{"compound": "grain boundary diffusion of Sn along the Σ5 (210)[001] symmetric tilt grain boundary in fcc Ir", "method": "DFT (r2SCAN)", "remark": "this method missed its lab check", "sum of migration energy along [001] and any defect formation energy [eV]": 2.78, "sum of migration energy along [1-20] and any defect formation energy [eV]": 3.06, "change in diffusion activation energy from bulk to boundary (direction of lowest activation energy) [eV]": -1.10, "segregation-corrected activation energy difference, Q_gb + E_seg − Q_bulk (easiest direction) [eV]": -2.10}
{"compound": "amorphous Y2O3", "system": "reaction Y-O + HBr → Y-Br + H-O of one molecule with one Y-O bond, at one 2.2 Å bond picked as typical, with the attacked Y bonded to 6 O, and the leaving O to 4 Y at angles of 104°, 106° and 134° to the bond", "method": "r2SCAN+rVV10", "remark": "this method missed its lab check on reaction energies; a learned potential made the glass; other bonds change too; the search is unsure in glasses with a metal; the molecule falls apart with no barrier; the attacked bond doesn't fully break", "product-state energy with the free molecule plus empty glass as the zero of energy (negative = more stable) [eV]": 0.03}
{"compound": "vapor-phase conversion of Ru(CH2CHCH2)2 into Ru(CH2CHCH2)2(NH2)2 via N2H4 oxidative addition", "method": "PBE0-D3(BJ)//ωB97X-D3(BJ)", "remark": "the same calculation in ωB97M-V missed its lab check on activation energies; spin-contaminated", "298 K enthalpy of the transition structure for elementary step 2 of 2 on the singlet PES relative to infinitely separated reactants [kJ/mol]": 17.1}
{"compound": "sphalerite (zinc sulfide)", "system": "pair made of an Ag-for-Zn substitution and an Al-for-Zn substitution (Ag_{Zn}–Al_{Zn}), charge-state-specific ground-state geometry", "method": "DFT (r2SCAN)", "remark": "not checked against measurements", "relaxation volume in charge state 0 [Å3]": 7.9, "min. slope of formation energy vs. (001) biaxial tensile strain across orientational variants of the defect, charge 0 [meV/%]": -35, "maximum dE_f/dε over defect orientations for biaxial tensile strain in the (001) plane, charge state 0 [meV/%]": -29, "strain derivative of the defect formation energy for uniaxial stress along [110] (tensile strain positive), charge state 0, minimum over defect orientations [meV/%]": -19, "strain sensitivity of the defect formation energy under [110] uniaxial tensile stress, signed maximum over orientations (q = 0) [meV/%]": -14}